Computed values

Crystal  Symmetry  Case  Functional  Remark  Result
SrAu₂Ga₂Sn  P3̄m1  (112̄0)-oriented surface, 9.0 Å slab  PET-OMat-S (machine-learned potential)  -  surface energy 0.51 J/m2
VNiSi  Pnma  (010)-oriented surface, 3.5 Å slab  BEEF-vdW  -  work function 4.74 eV
pyrite-type plumbic oxide  -  (001)-oriented surface, 5.4 Å slab  PBEsol+D3(BJ)  doubtful: it includes the strain energy of another functional's geometry  surface energy 1.40 J/m2
KCrOsO6  P312  -  DFT-PBEsol  not the ground state  net magnetic moment 0.23 μB/atom
In₂Al₃BAs₆  Cm  neutral antisite aluminum on the indium sublattice (site 2 of 2), 36-atom host supercell, chemical potentials taken from the elemental phases  DFT-HSE06  doubtful: it includes the strain energy of another functional's geometry  formation energy -0.69 eV
TiW2Mn  -  (110) film, about 9 Å thick  DFT-PBEsol  -  density of states within about 0.2 eV of the Fermi level 0.938 states/eV per atom; spin polarisation near the Fermi level -11.35 %; largest spin moment on one atom 2.014 μB
VSnS2Se2  Pm  P substituting for Se (site 1 of 4), 12.5% P  optPBE-vdW  -  density of states within about 0.4 eV of the Fermi level 0.478 states/eV per atom; spin polarisation near the Fermi level 28.65 %; net spin moment of the cell 1.815 μB; largest spin moment on one atom 0.897 μB
MgGa₂SiN₄  I4̄2m  (100)-oriented surface, 11.4 Å slab  DFT-HSE06  -  electron affinity 5.52 eV